Calculated properties

crystal, space group, case, functional, remark, result
MoCrCN, P-3m1, "(11-20)-oriented surface, 4.1 Å thick film", HSE06, -, calculated VBM–CBM gap 0.00 eV
VRh2Ga, I4/mmm, "(100) surface, 5.9 Å film", HSE06, -, calculated VBM–CBM gap 0.00 eV
Bi2Ca2Sr2S, I4/mmm, "(100)-oriented surface, 7.8 Å thick film", HSE06, doubtful, WF 3.20 eV
CrSeI, P2_1/m, -, LAK, -, maximum atom-resolved spin moment 3.217 Bohr magnetons
K2RbOCl, P4/mbm, -, r2SCAN-L, -, average electron effective mass 0.41 m_e
Sc4O5, I4/m, "(001)-oriented surface, 8.6 Å thick film", LDA, -, WF 1.46 eV
ScVCr2O6, R3, "neutral Sc-on-V antisite, 40-atom cell, from the pure elements", PBEsol, -, energy of formation -3.13 eV
MnBi2GeS6, R3, "neutral Mn-on-Bi antisite (site 2 of 2), 30-atom cell", r2SCAN+rVV10, "not the ground state; doubtful: the moment doesn't fit the electron count, so bands are partly filled on this k-mesh", calculated HOMO-LUMO gap 0.000 eV
RuNi4Si10, R-3m, -, HSE06, -, heat of formation -0.38 eV/atom
Cu4Ta5Ge4, P-1, "neutral Ta antisite on the Cu site (TaCu), 26-atom simulation cell", r2SCAN+SOC, -, electronic DOS in a window of about ±0.4 eV centered on the Fermi energy 0.331 states/eV per atom
PbZnF6, R-3, -, DD-PBE0, -, calculated HOMO-LUMO gap 6.140 eV
L12 lanthanum tristannide, Pm-3m, "neutral Sn vacancy (VSn), 32-atom simulation cell", PBEsol, -, electronic DOS in a window of about ±0.4 eV centered on the Fermi energy 0.556 states/eV per atom